When a C atom (bonded to O and Co; C-O 1.14 Å, C-Co 1.78 Å) of intact adsorbed Co(CO)3(NO) on hydroxylated monoclinic HfO2 (-111) facet with 2.3 terminal OH and 2.3 μ-OH groups per nm² (coverage 0.76 per nm²) is calculated with r2SCAN on r2SCAN+rVV10 geometries (remark: a bond of the surface opens; less sure, as electrons probably drifted into a level that the hole pulls down), the q_Bader(C) with the core hole (hole charge included) is 0.45 e and the core-hole-induced increase in the adsorbate's Bader electron count (overestimates CT) is 0.20.